Simulation summary

| Compound | System | Method | Remark | Result |
|---|---|---|---|---|
| Ge-doped polar orthorhombic (Pca2_1) ZrO2 with Ge on 6.25% of cation sites, the dopants filling adjacent cation planes normal to the polar phase's c axis in turn | stress-free, Zr30Ge2O64 cell | r2SCAN+rVV10 | - | effective coordination number of Ge 4.7; mean bond length of Ge 1.867 Å; effective coordination number of Zr 6.5; mean bond length of Zr 2.135 Å; effective coordination number of O 3.1; mean bond length of O 2.110 Å |
| monoclinic (P21/c) Hf0.5Zr0.5O2 with Ge on 6.25% of the cation sites | clamped to the polar phase's (111) plane at +1% biaxial strain, in its own lowest orientation, one quasi-random Hf15Zr15Ge2O64 cell | r2SCAN+rVV10 | the monoclinic phase is strongly distorted | effective coordination number of Ge 5.1; mean bond length of Ge 1.900 Å; effective coordination number of Hf 6.1; mean bond length of Hf 2.115 Å; effective coordination number of Zr 6.0; mean bond length of Zr 2.119 Å |